Simulation summary

1. alpha-cristobalite SiO$_2$ (101) surface carrying 4.9 × 10¹⁴ single silanols/cm², band of the torsion of CH3 bonded to N (3 modes per cell) at the reacting site after the step O-H* + HfCp(NMe2)3 → O-Hf(C5H5)(NMe2)2* + HNMe2, in-plane cell area of 1.6 nm²: r²SCAN+rVV10 (remark: such values missed their lab check in r2SCAN+rVV10; the product may have lower forms; less sure, as it couples to atoms that were held) harmonic wavenumber of the band's lowest mode 303 cm-1, harmonic wavenumber of the band's highest mode 350 cm-1, harmonic wavenumber (as seen by a field normal to the surface) 336 cm-1, harmonic wavenumber (as seen by a field parallel to the surface) 315 cm-1